Formula, Case, Functional, Remark, Result
amorphous SiO2 with 4.1 OH per nm², "C atom (in C2F3O2; bonded to 3 F and C) of the adsorbed product of the step OH* + CF3COOH → O2CCF3* + H2O, coverage 0.69 per nm²", HSE06 ΔSCF on r²SCAN+rVV10 geometries, "not checked against measurements; one small patch, and a learned potential made the glass; the surface is metastable, as it has a lower form; the product may have lower forms", C 1s CLS vs. the C site with 3 F and one C as bonded neighbors in gas-phase CF3COOH -0.63 eV
reaction Mo(N(CH3)2)4* + H* → Mo(N(CH3)2)3* + HN(CH3)2* on Si-terminated tetragonal MoSi2(112), -, optB88-vdW//rev-vdW-DF2, this method puts whole depositions too far uphill, ΔE_rxn (species adsorbed separately) -3.23 eV
gaseous RuCl3Br⁻, "quartet, anion of: bromotrichlororuthenium", r²SCAN-D4//ωB97X-D3(BJ), -, E_el(S = 5/2) − E_el(S = 3/2) 0.12 eV; ΔE_el(quartet → doublet) 0.57 eV
"dissociative electron ionisation of an isolated ReOF4 molecule into ReF4⁺, atomic oxygen and 2 outgoing electrons", -, B2GP-PLYP-D3(BJ)//ωB97X-D3(BJ), not checked against measurements, 0 K thermochemical limit for the reaction 16.25 eV
the gas-phase dissociative ionization e⁻ + Li(allyl) → Li⁺ + allyl + 2 e⁻, -, r²SCAN-D4//ωB97X-D3(BJ), not checked against measurements, 0 K thermochemical limit for the reaction 7.36 eV
glassy InGaZnO4, "O atom (bonded to 1 In and 2 Ga; 3.28 Å from the defect) at an O vacancy (charge 0; the missing O was bonded to 3 In and 1 Zn; nearest metals In at 1.7 Å, Zn at 1.7 Å, In at 2.3 Å, In at 2.6 Å and Ga at 3.6 Å)", DFT (r2SCAN), such values missed their lab check; a learned potential made the glass, electric quadrupole coupling constant C_Q of the O-17 nucleus 5.59 MHz; EFG asymmetry parameter η 0.61
bare α-Al2O3(0001), "Cl atom (bonded to Ti) of intact adsorbed TiCl4, coverage 0.73 per nm²", r²SCAN ΔSCF on r²SCAN+rVV10 geometries, "not checked against measurements; partly dissociated, with a bond stretched by over 18%", ΔBE(Cl 2p3/2) vs. Cl bonded to Ti in TiCl4(g) -2.66 eV; initial-state term of ΔE_B(Cl 2p3/2) relative to Cl attached to Ti in TiCl4 gas -1.35 eV; final-state contribution to the Cl 2p3/2 core-level shift relative to Cl bonded to Ti in gas-phase TiCl4 -1.31 eV
bare W(110), "tetrakis(ethylmethylamido)hafnium adsorbed on a full inhibitor layer of ethanol (bound by EtOH → C2H5O* + ½ H2; 6.7 per nm²), less one molecule per cell,, 1.48 nm² cell", transition-state theory on optB88-vdW//r²SCAN+rVV10, not checked against measurements; the reference layer relaxed to a lower form; with estimated vibrations, decadic logarithm of the molecular desorption rate constant in s⁻¹ at 150 °C 9.1; decadic logarithm of the molecular desorption rate constant in s⁻¹ at 250 °C 11.3; decadic logarithm of the molecular desorption rate constant in s⁻¹ at 350 °C 12.7